DFT results

PBEsol on HSE06 geometries predicts that a Ga vacancy with added 2 H (charge -1; 2.3 Å into the amorphous InGaZnO4 from the interface; nearest its centre are Zn at 1.1 Å, O at 2.0 Å and O at 2.0 Å) in a stack of a-Al₂O₃ on a-InGaZnO₄ (remark: atoms' shifts narrowly missed their lab check; one small model of the interface; includes a wider rearrangement of the stack; an unsure alignment; the passivant doesn't stay bonded at the defect) has an initial-state O 1s binding-energy shift caused by the defect (one atom 2.7 Å from the defect's centre) of 0.11 eV, an initial-state O 1s binding-energy shift caused by the defect (one atom 3.0 Å from the defect's centre) of 0.20 eV, an initial-state Ga 2p binding-energy shift caused by the defect (one atom 3.1 Å from the defect's centre) of 0.69 eV, an initial-state O 1s binding-energy shift caused by the defect (one atom 3.2 Å from the defect's centre) of -0.76 eV, an initial-state O 1s binding-energy shift caused by the defect (one atom 3.5 Å from the defect's centre) of -1.18 eV and an initial-state In 3d binding-energy shift caused by the defect (one atom 3.6 Å from the defect's centre) of -0.22 eV.
PBEsol on r2SCAN geometries gives interstitial H (1.5 Å into the orthorhombic Hf0.5Zr0.5O2 from the electrode's outer plane that the polarization points away from; nearest its centre are H at 0.0 Å, W at 1.8 Å and Zr at 2.1 Å) in a stack of W(001)/o-Hf₀.₅Zr₀.₅O₂/W(001) capacitor (remark: atoms' shifts narrowly missed their lab check; one small model of the interface) an initial-state O 1s binding-energy shift caused by the defect (one atom 3.5 Å from the defect's centre) of 0.04 eV, an initial-state W 4f binding-energy shift caused by the defect (one atom 3.6 Å from the defect's centre) of 0.01 eV, an initial-state Zr 3d binding-energy shift caused by the defect (one atom 3.8 Å from the defect's centre) of 0.01 eV and an initial-state W 4f binding-energy shift caused by the defect (one atom 4.0 Å from the defect's centre) of 0.02 eV.
PBEsol on HSE06 geometries gives an O vacancy with added H (charge +3; 0.9 Å into the amorphous HfO2 from the interface; nearest its centre are H at 0.0 Å, O at 1.0 Å and Hf at 2.8 Å) in a stack of amorphous HfO2 on amorphous SiO2 (remark: atoms' shifts narrowly missed their lab check; one small model of the interface; includes a wider rearrangement of the stack; atoms move off their sites; the passivant doesn't stay bonded at the defect) an initial-state O 1s binding-energy shift caused by the defect (one atom 3.7 Å from the defect's centre, the 3rd highest in value of 3 sorts there) of 0.52 eV, an initial-state O 1s binding-energy shift caused by the defect (one atom 3.7 Å from the defect's centre, the 2nd highest in value of 3 sorts there) of 0.71 eV, an initial-state O 1s binding-energy shift caused by the defect (one atom 3.7 Å from the defect's centre, the highest in value of 3 sorts there) of 1.09 eV and an initial-state Si 2p binding-energy shift caused by the defect (one atom 3.8 Å from the defect's centre) of 1.53 eV.
PBEsol on r2SCAN geometries gives interstitial H (2.0 Å into the amorphous ZrO2 from the electrode's outer plane; nearest its centre are H at 0.0 Å, O at 1.0 Å and O at 2.0 Å) in a stack of TiN(001)/a-ZrO₂/TiN(001) stack with 5.2 extra O atoms per nm² (remark: atoms' shifts narrowly missed their lab check; one small model of the interface) an initial-state O 1s binding-energy shift caused by the defect (one atom 1.0 Å from the defect's centre) of 0.69 eV, an initial-state O 1s binding-energy shift caused by the defect (one atom 2.0 Å from the defect's centre) of 0.05 eV, an initial-state O 1s binding-energy shift caused by the defect (one atom 2.3 Å from the defect's centre) of 0.09 eV, an initial-state N 1s binding-energy shift caused by the defect (one atom 2.4 Å from the defect's centre) of 0.08 eV, an initial-state Ti 2p binding-energy shift caused by the defect (one atom 2.4 Å from the defect's centre) of -0.05 eV and an initial-state O 1s binding-energy shift caused by the defect (one atom 2.5 Å from the defect's centre) of 0.03 eV.
PBEsol on HSE06 geometries gives an O vacancy (charge 0; 1.7 Å into the amorphous SiO2 from the interface; nearest its centre are Si at 1.5 Å, Si at 1.6 Å and O at 2.5 Å) in a stack of SiO₂/4H-SiC(112̄0) stack (remark: atoms' shifts narrowly missed their lab check; one small model of the interface) an initial-state O 1s binding-energy shift caused by the defect (one atom 3.0 Å from the defect's centre) of -0.22 eV, an initial-state C 1s binding-energy shift caused by the defect (one atom 3.1 Å from the defect's centre) of -0.10 eV, an initial-state O 1s binding-energy shift caused by the defect (mean over 2 atoms 3.1 Å from the defect's centre) of 0.10 eV, an initial-state Si 2p binding-energy shift caused by the defect (one atom 3.4 Å from the defect's centre) of 0.05 eV, an initial-state O 1s binding-energy shift caused by the defect (mean over 3 atoms 3.5 Å from the defect's centre) of 0.02 eV and an initial-state O 1s binding-energy shift caused by the defect (one atom 3.6 Å from the defect's centre) of 0.03 eV.
PBEsol on HSE06 geometries gives interstitial O (charge 0; 2.5 Å into the amorphous InGaZn4O7 from the interface; nearest its centre are O at 0.0 Å, In at 2.1 Å and In at 2.1 Å) in a stack of a-Al₂O₃ on a-InGaZn₄O₇ (remark: atoms' shifts narrowly missed their lab check; one small model of the interface; includes a wider rearrangement of the stack; atoms move off their sites) an initial-state O 1s binding-energy shift caused by the defect (one atom 3.5 Å from the defect's centre) of 2.43 eV, an initial-state Ga 2p binding-energy shift caused by the defect (one atom 3.5 Å from the defect's centre) of -0.13 eV, an initial-state O 1s binding-energy shift caused by the defect (one atom 3.6 Å from the defect's centre) of 0.11 eV and an initial-state Zn 2p binding-energy shift caused by the defect (one atom 3.6 Å from the defect's centre) of 0.16 eV.